crystal & system & functional & remark & result \\
\hline
HfF4(100) slab & ligand transfer F* + SiBr4 → Br* + SiFBr3, which hands Br to a top Hf atom (originally bonded to 6 F), 1.52 nm² supercell & RPBE//r²SCAN+rVV10 & not checked against measurements; the product has a lower form & reaction energy (from the separated reactants to the separated products) 0.38 eV; desorption energy of the gaseous product -0.31 eV \\
reaction Ru(Me-amd)2(CO)2* → Ru(Me-amd)2(CO)* + CO* on Ru(0001) & Me-amd: N,N'-dimethylacetamidinate & RPBE//rev-vdW-DF2 & this method puts whole depositions too far uphill & reaction energy (each species adsorbed separately) -0.29 eV \\
clean InP(111)A-(2×2) surface & reaction GaCl3(g) → GaCl2* + Cl* (dissociative adsorption; GaCl2 goes to the P atom and Cl to the In atom) at two bonded surface atoms (bare In and bare P), 1.80 nm² supercell & rev-vdW-DF2//r²SCAN+rVV10 & not checked against measurements; other bonds change too & reaction energy (from the separated reactants to the product) -2.45 eV \\
bare Co(0001) facet & reaction WF5* → WF4* + F* (further dissociation; following WF6 → WF5* + F*; the grafted W is bonded to five Co of the surface), 0.84 nm² supercell & r²SCAN+rVV10 & not checked against measurements & reaction energy -0.28 eV; reaction energy (to the product, at the best site found) -0.64 eV \\
transfer of a N(CH3)2 ligand from adsorbed Al(N(CH3)2)2(Cp) to the Al-terminated Ni2Al3(10-11) surface, leaving Al(N(CH3)2)(Cp)* & - & optB88-vdW//rev-vdW-DF2 & this method puts whole depositions too far uphill; an adsorbate's ring lies on the surface, and has nearly left its metal & reaction energy (each species adsorbed separately) -0.18 eV \\
amorphous La2O3 & reaction La-O + HBr → La-Br + H-O of one molecule with one La-O bond, at one 2.41 Å bond picked as typical, with the attacked La bonded to 6 O, and the leaving O to 4 La at angles of 95°, 98° and 110° to the bond & r²SCAN+rVV10 & this method missed its lab check on reaction energies; a learned potential made the glass; other bonds change too; the search is unsure in glasses with a metal; the molecule falls apart with no barrier; the attacked bond doesn't fully break & reaction energy (from the free gas and the empty glass, negative if favourable) -1.20 eV \\
formation of surface-bound Al(N(CH3)2)F and N(CH3)2 species from adsorbed Al(N(CH3)2)2F on the (110) face of RuAl terminated by aluminum and ruthenium & - & RPBE//rev-vdW-DF2 & this method puts whole depositions too far uphill & reaction energy (each species adsorbed separately) 0.37 eV \\
adsorbed AlH(CH3)2Cl → adsorbed AlH(CH3)2 + adsorbed Cl on η2-CuAl(001) with Al/Cu termination, lattice axes labelled so that b < c < a & - & rev-vdW-DF2 & this method puts whole depositions too far uphill & reaction energy (each species adsorbed separately) -0.04 eV \\
hydroxylated cubic bixbyite In2O3(111) with 3.4 bridging OH groups per nm² & reaction O-InMe2* + OH → O-InMe(OH)* + Me (ligand's substitution by a radical; following O-H* + InMe3 → O-InMe2* + CH4; the grafted In is bonded to one O and one OH of the surface), 1.78 nm² supercell & RPBE//r²SCAN+rVV10 & not checked against measurements; other bonds change too & reaction energy (from the separated reactants to the separated products) -1.28 eV; desorption energy of the gaseous product -0.11 eV \\
non-crystalline InGaZnO4 & reaction Ga-O + H2O → Ga-OH + H-O of one molecule with one Ga-O bond, at one 1.84 Å bond picked for a low transition state and for a low product, with the attacked Ga bonded to 4 O, and the leaving O to 2 Ga and 1 Zn at angles of 111° and 123° to the bond & rev-vdW-DF2 on r²SCAN+rVV10 geometries & the same calculation in r2SCAN+rVV10 missed its lab check on reaction energies; a learned potential made the glass; other bonds change too; the search is unsure in glasses with a metal; the molecule splits at another bond first; the attacked bond doesn't fully break & reaction energy (from the free gas and the empty glass, negative if favourable) -0.90 eV \\
hydroxylated wurtzite ZnO(0001) (5.6 bridging OH nm⁻²) & reaction O-ZnEt* + O → O-ZnO* + Et (ligand's substitution by a radical; following O-H* + ZnEt2 → O-ZnEt* + C2H6; the grafted Zn is bonded to one O and one OH of the surface), 1.08 nm² supercell & HSE06-D3(BJ)//r²SCAN+rVV10 & not checked against measurements; other bonds change too; the polar slab has an unscreened field & reaction energy (from the separated reactants to the separated products) -0.83 eV \\
Hf(CH3)* + CH3* formation from Hf(CH3)2* on the (210) plane of HfSi with a terminating Si layer (unit cell edges b < c < a) & - & rev-vdW-DF2 & this method puts whole depositions too far uphill & reaction energy (each species adsorbed separately) 0.99 eV \\